## Ge₃S₂Se₂Te₂ (space group P3m1, #156)
TM results
remark: doubtful: it includes the strain energy of another functional's geometry
E_f: -0.15 eV per atom

## SiCl3 (space group R-3)
SCAN+rVV10 results
E_f: -1.37 eV per atom

## Ga2Al4N3P3 (space group Cm)
r²SCAN results
E_f: -0.75 eV per atom

## KRb₃Fr₂H₆ (space group Cm, #8)
r²SCAN+rVV10 results
E_f: -0.26 eV per atom

## Ga₂RbKTe₄ (space group I422, #97)
r²SCAN results
harmonic mean of the directional hole effective masses: 0.641 m0
maximum phonon frequency at Γ (simulation cell): 225.9 1/cm
excess enthalpy over a mechanical mixture of I4/mcm RbGaTe₂ and I4/mcm KGaTe₂: 2.394 meV per atom

## Sn₄MgSe₅ (space group R3̄m, #166), +0.5% (0001) biaxial strain
GGA-PBEsol results
calculated E_g: 0.00 eV

## K2Al2Po3Te (space group Fmm2)
r²SCAN results
harmonic mean of the directional hole effective masses: 0.545 m0
maximum phonon frequency at Γ (simulation cell): 318.2 1/cm

## Hf2TiO6 (space group C2/m)
GGA-PBEsol results
K_0: 147 GPa

## TiNiGe (space group Pnma)
GGA-PBEsol results
V/N: 13.5 A^3/atom

## Ti2VMoN2 (space group Imm2), -1% uniaxial strain along [001]
r²SCAN results
DOS near E_F (about ±0.2 eV): 0.650 states/eV per atom
E_strain: 0.719 meV per atom
uniaxial tensile stress (negative in compression): -1.967 GPa

## Li2MgBrCl3 (space group Amm2)
r²SCAN results
ε(0): 10.0

## Ag10PtAu (space group Fmmm), +3% biaxial strain in the (100) plane, other dimensions held
EAM (force field) results
remark: without LO-TO splitting
highest optical phonon frequency at Γ: 166 1/cm